First-principles data

amorphous InGaZnO4 (cooled at 270 K/ps), Zn atom (bonded to 4 O at 1.92 to 2.15 Å), defect-free, quenched sample 7
functional: r²SCAN
remark: such values missed their lab check; a learned potential made the glass
⁶⁷Zn quadrupolar coupling constant C_Q: 30.0 MHz
EFG asymmetry parameter η: 0.58